Formula	System	Method	Remark	Polarization switching barrier [meV per formula unit]	ΔE(reversed − initial), same dopant site occupancy [meV per formula unit]	Ps = ΔP/2 along the c axis [μC cm⁻²]
wurtzite Zn0.67Mg0.33O doped with Na on 8.33% of cation sites and charge-compensated by vacancies on 4.17% of the O sites	0 GPa, one Zn28Mg16Na4O46 quasirandom supercell, spatially uniform +P to −P switching through P6_3/mmc	DFT (LDA)	not checked against measurements	49.4	12.8	74.9